First-principles data

Interstitial P in rutile MgF2 (space group P42/mnm) was studied in r2SCAN with HSE06 band edges (remark: a lower state may be missing), where its q_max (stable charge states) equals 5 e and its lowest thermodynamically stable charge state equals -3 e.

Within r2SCAN+rVV10 with HSE06 band edges, an Al-for-Mo substitution in 2H-molybdenum(IV) selenide (remark: this method missed its lab check) is found to have a q_max (stable charge states) of 0.00 e.

A Mo-for-Sc substitution in Al7 N8 Sc1 (space group Cm, monoclinic) (alloy with ordered site occupancies) was studied in DD-RSH-CAM, where its q_max (stable charge states) equals 3 e.

An Ir-for-Si substitution in sinoite (disilicon dinitride oxide) was studied in DD-RSH-CAM (remark: the carriers may be the host's own; a charge may not be stable), where its q_max (stable charge states) equals 2 e.

N_Mo defect in a free-standing MoSi2N4 monolayer was studied in HSE, where its upper end of the range of stable charges equals 1 e and its minimum stable charge state equals -1 e.

Within DD-RSH-CAM, a Ca-for-Si substitution in 4H-carborundum (2a site, CN = 4 (C), d_avg = 1.88 Å) (remark: a charge may not be stable; a further charge may be stable) is found to have a q_max (stable charge states) of 1 e.

Within r2SCAN with HSE06 band edges, N on O's site in β-Ga2O3 (space group C2/m) (on the 4i site with 3 Ga neighbours at a mean 1.87 Å) (remark: this method missed its lab check) is found to have a q_max (stable charge states) of 1 e and a lowest thermodynamically stable charge state of -1 e.

Within r2SCAN with HSE06 band edges, a Ta-for-Ge substitution in α-quartz germanium(IV) oxide (space group P3121, trigonal) (remark: this method missed its lab check) is found to have a q_max (stable charge states) of 1 e and a lowest thermodynamically stable charge state of -1 e.

Within r2SCAN with HSE06 band edges, an Er-for-Zn substitution in dizinc stannate (Zn2SnO4) (space group P4122, tetragonal) (at the 4c position, 4 × O at ⟨d⟩ = 1.99 Å) (remark: a further charge may be stable; this method missed its lab check) is found to have a q_max (stable charge states) of 1 e and a lowest thermodynamically stable charge state of 0.00 e.

A Zr-for-Al substitution in CuAu-ordered GaAlAs2 (space group P-4m2, tetragonal) (alloy with ordered site occupancies) was studied in DD-RSH-CAM (remark: this method missed its lab check), where its q_max (stable charge states) equals 1 e.

An interstitial Ru atom in 3R-moly disulfide (space group R3m, rhombohedral) was studied in HSE (remark: a lower state may be missing; this method missed its lab check), where its q_max (stable charge states) equals 2 e.

A Sb-for-Cd substitution in zinc-blende cadmium monosulfide (space group F-43m, cubic) was studied in HSE (remark: a further charge may be stable), where its q_max (stable charge states) equals 3 e and its lowest thermodynamically stable charge state equals 0.00 e.

Within HSE, an interstitial Ni atom in rutile titanium(IV) oxide (space group P42/mnm, tetragonal) (remark: a lower state may be missing; a further charge may be stable; this method missed its lab check) is found to have a q_max (stable charge states) of 4 e and a lowest thermodynamically stable charge state of 0.00 e.

Within dielectric-dependent range-separated hybrid r2SCAN, O_Sn defect in a free-standing SnO monolayer is found to have an upper end of the range of stable charges of 1 e and a minimum stable charge state of -2 e.

B on O's site in monoclinic ZrO2 (space group P21/c) (on the 4e site with 3 Zr + 1 O neighbours at a mean 2.21 Å) was studied in DD-RSH-CAM (remark: a further charge may be stable), where its q_max (stable charge states) equals 5 e and its lowest thermodynamically stable charge state equals -3 e.

Within HSE, a Ta-for-Ga substitution in wurtzite gallium mononitride (space group P63mc, hexagonal) (remark: a further charge may be stable) is found to have a q_max (stable charge states) of 2 e and a lowest thermodynamically stable charge state of 0.00 e.

Within DD-RSH-CAM, a Cd-for-In substitution in zinc-blende indium monoarsenide (remark: this method missed its lab check) is found to have a q_max (stable charge states) of 0.00 e and a lowest thermodynamically stable charge state of -1 e.

An interstitial F atom in tetragonal barium metatitanate (space group P4mm, tetragonal) was studied in r2SCAN with HSE06 band edges (remark: the perfect host is probably unstable at 0 K; a lower state may be missing; the guest may have taken a host atom's site), where its q_max (stable charge states) equals 2 e.

An interstitial Ru atom in rhombohedral yttrium oxide fluoride was studied in DD-RSH-CAM (remark: a lower state may be missing; the carriers may be the host's own; a charge may not be stable; this method missed its lab check), where its q_max (stable charge states) equals 5 e.

An interstitial As atom in bixbyite diindium trioxide was studied in r2SCAN with HSE06 band edges (remark: a lower state may be missing), where its q_max (stable charge states) equals 5 e and its lowest thermodynamically stable charge state equals 0.00 e.

An interstitial Li atom in cuprite (red copper oxide) was studied in HSE (remark: a lower state may be missing; the carriers may be the host's own; a further charge may be stable; this method missed its lab check), where its q_max (stable charge states) equals 1 e and its lowest thermodynamically stable charge state equals 0.00 e.

Within DD-RSH-CAM, a Ru-for-Be substitution in wurtzite beryllium monoxide (space group P63mc, hexagonal) (remark: a further charge may be stable; the carriers may be the host's own; a charge may not be stable) is found to have a q_max (stable charge states) of 3 e.

Within HSE, Y on Hf's site in HfZrO4 (space group P-1) (an ordered alloy) (remark: not checked against measurements) is found to have a q_max (stable charge states) of 1 e and a lowest thermodynamically stable charge state of -1 e.

Within HSE, a vanadium-for-Ga substitution in IGZO (ZnInGaO4) (space group R3m, rhombohedral) (remark: this method missed its lab check) is found to have a q_max (stable charge states) of 2 e and a lowest thermodynamically stable charge state of 0.00 e.

Within DD-RSH-CAM, an Y-for-Zn substitution in wurtzite zinc monoxide (remark: a further charge may be stable; this method missed its lab check) is found to have a q_max (stable charge states) of 1 e and a lowest thermodynamically stable charge state of 0.00 e.

An interstitial Au atom in zinc-blende aluminium arsenide was studied in DD-RSH-CAM (remark: a lower state may be missing; this method missed its lab check), where its q_max (stable charge states) equals 1 e and its lowest thermodynamically stable charge state equals -1 e.

A Cl-for-N substitution in boron nitride (BN) (space group F-43m, cubic) was studied in r2SCAN with HSE06 band edges, where its q_max (stable charge states) equals 2 e.

As on Zr's site in ZrSiO4 (space group I41/amd) was studied in DD-RSH-CAM (remark: a further charge may be stable; this method missed its lab check), where its q_max (stable charge states) equals 1 e and its lowest thermodynamically stable charge state equals -1 e.

Within HSE, a Be-for-Al substitution in zinc-blende aluminium antimonide (remark: not checked against measurements) is found to have a q_max (stable charge states) of 0.00 e and a lowest thermodynamically stable charge state of -1 e.

An interstitial Zn atom in zinc-blende indium monoantimonide (space group F-43m, cubic) was studied in HSE (remark: a lower state may be missing; a charge may not be stable; a further charge may be stable; this method missed its lab check), where its q_max (stable charge states) equals 2 e.

Within r2SCAN with HSE06 band edges, an interstitial Si atom in monoclinic hafnium(IV) oxide (space group P21/c, monoclinic) (remark: a further charge may be stable; a lower state may be missing) is found to have a q_max (stable charge states) of 4 e and a lowest thermodynamically stable charge state of 0.00 e.

An interstitial Li atom in diamond-cubic germanium (space group Fd-3m, cubic) was studied in DD-RSH-CAM (remark: a lower state may be missing; this method missed its lab check), where its q_max (stable charge states) equals 1 e and its lowest thermodynamically stable charge state equals 0.00 e.